Simulation summary

| Crystal | Space group | Method | Reflectance (450 nm) [%] | Reflectance (550 nm) [%] | Reflectance (633 nm) [%] | Reflectance (650 nm) [%] |
|---|---|---|---|---|---|---|
| Pd15PtSn4 | P4/mmm | r²SCAN | 61 | 66 | 63 | 64 |
| calcium nickel boride CaNi$_{4}$B$_{4}$ | P4$_{2}$/n | r²SCAN | 47 | 47 | 50 | 51 |
| Mg$_{3}$MnAu$_{4}$ intermetallic | P4/mmm | r²SCAN | 75 | 80 | 82 | 82 |
| YRuAl intermetallic | Pbcm | r²SCAN | 56 | 54 | 54 | 55 |
| scandium tin oxide Sc$_{2}$SnO$_{2}$ | I4/mmm | r²SCAN | 33 | 37 | 38 | 38 |
| titanium molybdenum germanide Ti$_{2}$MoGe | P4/mmm | r²SCAN | 56 | 55 | 56 | 56 |
| Tb2CoGa8 | P4/mmm | r²SCAN | 61 | 62 | 64 | 64 |
| TaNb$_{14}$In intermetallic | P4/mmm | r²SCAN | 52 | 59 | 67 | 68 |
| LaAuGa$_{3}$ intermetallic | I$\bar{4}$m2 | r²SCAN | 60 | 59 | 59 | 58 |
| BaPd$_{2}$Ga intermetallic | P6$_{3}$/mmc | r²SCAN | 45 | 43 | 52 | 53 |
| VFeCu intermetallic | Cmcm | r²SCAN | 51 | 51 | 53 | 54 |
| Ho$_{2}$Ni$_{2}$In intermetallic | P4/mbm | r²SCAN | 53 | 56 | 57 | 57 |
| Sc$_{2}$Cu$_{3}$Ag intermetallic | P4mm | r²SCAN | 47 | 47 | 44 | 44 |
| hafnium rhodium oxide Hf$_{3}$RhO | Cmcm | r²SCAN | 47 | 49 | 52 | 52 |
| CeIr3B2 | P6/mmm | r²SCAN | 51 | 54 | 56 | 55 |
| ordered ScAs$_{0.2}$P$_{0.8}$ | I4/m | r²SCAN | 40 | 41 | 42 | 42 |
| La$_{2}$Ni$_{2}$Ga$_{3}$Sn intermetallic | Cmmm | r²SCAN | 43 | 47 | 48 | 50 |
| YMgRhAu intermetallic | F$\bar{4}$3m | r²SCAN | 45 | 53 | 59 | 63 |
| ScGaSn intermetallic | Cmcm | r²SCAN | 55 | 60 | 63 | 63 |
| Sr$_{2}$Mg$_{4}$GaSn$_{3}$ intermetallic | P$\bar{4}$m2 | r²SCAN | 53 | 49 | 39 | 39 |
| Sc$_{3}$Cu$_{2}$Zn$_{7}$ intermetallic | R$\bar{3}$m | r²SCAN | 40 | 43 | 61 | 63 |
| MgIr3 | Imm2 | r²SCAN | 63 | 62 | 64 | 65 |
| calcium rhodium gallium arsenide Ca$_{2}$Rh$_{4}$GaAs$_{3}$ | P$\bar{4}$m2 | r²SCAN | 45 | 53 | 58 | 58 |
| Y$_{4}$CAsS$_{2}$ | I4/mmm | r²SCAN | 25 | 28 | 32 | 32 |
| LaNi6Zn6 | Immm | r²SCAN | 53 | 60 | 67 | 68 |
| Ni$_{2}$ZnGa intermetallic | P4/mmm | r²SCAN | 44 | 48 | 57 | 58 |
| HfMnFe intermetallic | Imma | r²SCAN | 58 | 60 | 58 | 57 |
| TaPd$_{2}$Pt intermetallic | I$\bar{4}$m2 | r²SCAN | 53 | 52 | 52 | 52 |
| Sc5Pd4Ge6 | Immm | r²SCAN | 48 | 51 | 52 | 52 |
| hafnium zirconium nickel phosphide HfZrNiP | P2$_{1}$/m | r²SCAN | 43 | 43 | 45 | 46 |
| niobium molybdenum germanide Nb$_{6}$Mo$_{5}$Ge | Immm | r²SCAN | 57 | 61 | 62 | 63 |
| Ti$_{4}$Au$_{2}$CN | P$\bar{3}$m1 | r²SCAN | 48 | 49 | 51 | 51 |